DFT results

| Formula | Symmetry | Theory | Result |
|---|---|---|---|
| AuPd5P2 | Immm | DFT (r2SCAN) | unscreened plasma energy of free electrons 4.09 eV; least unscreened plasma energy over polarisations 3.95 eV; lowest plasmon 16.34 eV; plasmonic quality −ε1/ε2 at 633 nm 0.55; sunlight absorbed by an opaque piece 39 %; daylight through a 10 nm film 34 % |
| La2Ag6In | P-3m1 | DFT (r2SCAN) | unscreened plasma energy of free electrons 3.84 eV; least unscreened plasma energy over polarisations 3.66 eV; lowest plasmon 9.66 eV; plasmonic quality −ε1/ε2 at 633 nm 0.83; sunlight absorbed by an opaque piece 34 %; daylight through a 10 nm film 35 % |
| Sc2TiAuO | P4/mmm | DFT (r2SCAN) | unscreened plasma energy of free electrons 2.32 eV; least unscreened plasma energy over polarisations 1.98 eV; lowest plasmon 8.86 eV; sunlight absorbed by an opaque piece 48 %; daylight through a 10 nm film 25 %; width of hyperbolic range 0.00 eV |
| Ga2Zn2Ag2Mg | C2/m | DFT (r2SCAN) | unscreened plasma energy of free electrons 7.49 eV; least unscreened plasma energy over polarisations 5.25 eV; lowest plasmon 12.19 eV; plasmonic quality −ε1/ε2 at 633 nm 1.2; sunlight absorbed by an opaque piece 20 %; daylight through a 10 nm film 19 % |
| CsCl-type AuGd | - | DFT (r2SCAN) | unscreened plasma energy of free electrons 5.00 eV; lowest plasmon 11.63 eV; plasmonic quality −ε1/ε2 at 633 nm 0.42; sunlight absorbed by an opaque piece 40 %; daylight through a 10 nm film 42 %; mean interband ε2 from 800 to 2500 nm 31 |
| Ru5Nb2GeB2 | P4/mbm | DFT (r2SCAN) | unscreened plasma energy of free electrons 3.41 eV; least unscreened plasma energy over polarisations 1.56 eV; lowest plasmon 14.72 eV; sunlight absorbed by an opaque piece 46 %; daylight through a 10 nm film 14 %; width of hyperbolic range 0.07 eV |
| NiCaSi | P213 | DFT (r2SCAN) | unscreened plasma energy of free electrons 2.62 eV; lowest plasmon 13.96 eV; plasmonic quality −ε1/ε2 at 633 nm 0.13; sunlight absorbed by an opaque piece 43 %; daylight through a 10 nm film 25 %; mean interband ε2 from 800 to 2500 nm 33 |
| TaNiPd2 | Pmmn | DFT (r2SCAN) | unscreened plasma energy of free electrons 3.87 eV; least unscreened plasma energy over polarisations 3.15 eV; lowest plasmon 9.83 eV; sunlight absorbed by an opaque piece 44 %; daylight through a 10 nm film 15 %; width of hyperbolic range 0.00 eV |
| Pd7Ge | Fm-3m | DFT (r2SCAN) | unscreened plasma energy of free electrons 3.57 eV; plasmonic quality −ε1/ε2 at 633 nm 0.59; sunlight absorbed by an opaque piece 32 %; daylight through a 10 nm film 22 %; mean interband ε2 from 800 to 2500 nm 63 |
| Pt4ZrSc5 | P4/mmm | DFT (r2SCAN) | unscreened plasma energy of free electrons 5.21 eV; least unscreened plasma energy over polarisations 2.98 eV; lowest plasmon 12.39 eV; plasmonic quality −ε1/ε2 at 633 nm 0.81; sunlight absorbed by an opaque piece 35 %; daylight through a 10 nm film 44 % |
| Zr2Ta3Ir | P63/mmc | DFT (r2SCAN) | unscreened plasma energy of free electrons 3.30 eV; least unscreened plasma energy over polarisations 3.18 eV; lowest plasmon 19.40 eV; plasmonic quality −ε1/ε2 at 633 nm 0.14; sunlight absorbed by an opaque piece 40 %; daylight through a 10 nm film 18 % |
| La4Ag3 | I4/mmm | DFT (r2SCAN) | unscreened plasma energy of free electrons 3.33 eV; least unscreened plasma energy over polarisations 2.67 eV; lowest plasmon 10.36 eV; plasmonic quality −ε1/ε2 at 633 nm 0.34; sunlight absorbed by an opaque piece 40 %; daylight through a 10 nm film 28 % |
| TaRu2 | Cmmm | DFT (r2SCAN) | unscreened plasma energy of free electrons 6.36 eV; least unscreened plasma energy over polarisations 4.77 eV; lowest plasmon 10.63 eV; sunlight absorbed by an opaque piece 35 %; daylight through a 10 nm film 14 %; width of hyperbolic range 0.00 eV |
| YNi2Ge | R-3m | DFT (r2SCAN) | unscreened plasma energy of free electrons 5.67 eV; least unscreened plasma energy over polarisations 4.14 eV; lowest plasmon 14.37 eV; plasmonic quality −ε1/ε2 at 633 nm 0.47; sunlight absorbed by an opaque piece 38 %; daylight through a 10 nm film 37 % |
| Pa2RbCs2O7 | I4/mmm | DFT (r2SCAN) | unscreened plasma energy of free electrons 1.56 eV; least unscreened plasma energy over polarisations 0.66 eV; lowest plasmon 0.99 eV; width of clear window above plasmon 3.31 eV; sunlight absorbed by an opaque piece 84 %; daylight through a 10 nm film 91 % |
| Rh4ZnGe2 | P4/mmm | DFT (r2SCAN) | unscreened plasma energy of free electrons 5.97 eV; lowest plasmon 20.35 eV; plasmonic quality −ε1/ε2 at 633 nm 0.00; sunlight absorbed by an opaque piece 43 %; daylight through a 10 nm film 29 %; width of hyperbolic range 0.00 eV |
| Sc5Ni2Pd | I4/mcm | DFT (r2SCAN) | unscreened plasma energy of free electrons 1.95 eV; least unscreened plasma energy over polarisations 1.85 eV; lowest plasmon 12.09 eV; plasmonic quality −ε1/ε2 at 633 nm 0.19; sunlight absorbed by an opaque piece 41 %; daylight through a 10 nm film 30 % |
| Al2CdAu5 | Immm | DFT (r2SCAN) | unscreened plasma energy of free electrons 6.86 eV; least unscreened plasma energy over polarisations 6.35 eV; plasmonic quality −ε1/ε2 at 633 nm 1.4; sunlight absorbed by an opaque piece 25 %; daylight through a 10 nm film 30 %; width of hyperbolic range 0.00 eV |
| Ti2InSr3O9 | P-3m1 | DFT (r2SCAN) | unscreened plasma energy of free electrons 1.55 eV; least unscreened plasma energy over polarisations 1.39 eV; lowest plasmon 1.00 eV; width of clear window above plasmon 2.76 eV; sunlight absorbed by an opaque piece 84 %; daylight through a 10 nm film 97 % |
| Mg14SiBi | Amm2 | DFT (r2SCAN) | unscreened plasma energy of free electrons 5.33 eV; least unscreened plasma energy over polarisations 5.07 eV; lowest plasmon 11.66 eV; plasmonic quality −ε1/ε2 at 633 nm 1.8; sunlight absorbed by an opaque piece 15 %; daylight through a 10 nm film 19 % |
| La2Ir5B4 | Fmmm | DFT (r2SCAN) | unscreened plasma energy of free electrons 2.85 eV; least unscreened plasma energy over polarisations 1.85 eV; lowest plasmon 15.62 eV; sunlight absorbed by an opaque piece 50 %; daylight through a 10 nm film 22 %; width of hyperbolic range 0.00 eV |
| SnAlGa6 | P4/mmm | DFT (r2SCAN) | unscreened plasma energy of free electrons 10.35 eV; least unscreened plasma energy over polarisations 9.16 eV; lowest plasmon 13.81 eV; plasmonic quality −ε1/ε2 at 633 nm 2.3; sunlight absorbed by an opaque piece 10 %; daylight through a 10 nm film 8 % |
| AlCdAu2Li4 | P-4m2 | DFT (r2SCAN) | unscreened plasma energy of free electrons 6.48 eV; least unscreened plasma energy over polarisations 6.03 eV; lowest plasmon 3.64 eV; width of clear window above plasmon 0.00 eV; plasmonic quality −ε1/ε2 at 633 nm 3.4; sunlight absorbed by an opaque piece 17 % |
| Al2ZnCu4Sc | R-3m | DFT (r2SCAN) | unscreened plasma energy of free electrons 6.01 eV; least unscreened plasma energy over polarisations 5.71 eV; lowest plasmon 14.55 eV; plasmonic quality −ε1/ε2 at 633 nm 0.38; sunlight absorbed by an opaque piece 34 %; daylight through a 10 nm film 29 % |